DFT results

Task: estimate the DFT code (r2SCAN) result for the 4H polytype of SiC containing 10^20 Al dopant atoms/cm³ after growth at 2175 °C with anion share 1.
Answer: log10 of the p-type carrier density in 1/cm³ 19.40, log10 of the compensating charge concentration in cm⁻³ 15.14 and supersaturation expressed as a chemical potential difference -0.661 eV

Task: estimate the VASP (PBEsol) result for WS2 containing 10^19.5 Nb atoms/cm³, grown at 1100 °C and anion richness 0.5 (0 = anion-poor, 1 = anion-rich).
Answer: log10 of the p-type carrier density in 1/cm³ 18.99, acceptor ionization energy 0.110 eV, log10 of the solubility limit in cm⁻³ 20.76 and supersaturation expressed as a chemical potential difference -0.813 eV

Q: What does VASP (PBEsol with hybrid band edges) give for SnS containing 10^19.7 Na atoms/cm³, grown at 450 °C and anion richness 1 (0 = anion-poor, 1 = anion-rich)?
A: The log10 of the p-type carrier density in 1/cm³ is 19.70, the log10 of the compensating charge concentration in cm⁻³ is 13.65 and the supersaturation expressed as a chemical potential difference is -0.149 eV.